{"compound": "bare Ru(0001)", "system": "reaction OctPO3H2 → C8H18O3P* + H* (by C-H scission; OctPO3H2 = octylphosphonic acid), 1.57 nm² cell", "method": "r²SCAN+rVV10", "remark": "crowded by its periodic images", "Bader charge of the reacting Ru atom at the transition state [e]": 0.00, "Bader charge of the reacting C atom at the transition state [e]": -0.89, "Bader charge of the reacting H atom at the transition state [e]": 0.01}